Calculated properties

BaSi2P2 in P42mc, holes / r2SCAN + spin-orbit coupling (remark: The undoped crystal's own electrons and holes change the coefficient by 10 μV/K or more up to 10¹⁸ per cm³ at 900 K, and the second set's often at heavier doping and lower temperature too. Those values hang on the gap, and on giving electrons and holes the same relaxation time. r2SCAN usually makes a gap too narrow. HSE06 gives these bands a gap of 1.33 eV) / Seebeck coefficient at 600 K (doping 1e+18 per cm³) 445 μV/K / Seebeck coefficient at 600 K (doping 1e+19 per cm³) 252 μV/K / Seebeck coefficient at 600 K (doping 1e+20 per cm³) 99 μV/K / Seebeck coefficient at 600 K (doping 1e+21 per cm³) 53 μV/K